We ran PBE on ScVC2 in R-3m, #166 ((0001) plane strained biaxially by +1.5%, remaining dimensions unchanged) and found that its calculated band gap is 0.00 eV. When a 2D form of CdI2 (biaxial in-plane strain ε = +1.5%) is calculated with HSE06@PBE, the calculated band gap is 3.45 eV. We ran rVV10 on AuSb2GaTe5 in P-3m1, #164 (shear strain of +1.5% between the [0001] and [1-100] directions) and found that its calculated band gap is 0.00 eV. When zinc-blende GaP in F-43m is calculated with PBEsol, the calculated band gap is 1.52 eV. Measurements on GaP (F-43m) find a band gap of 2.27 eV.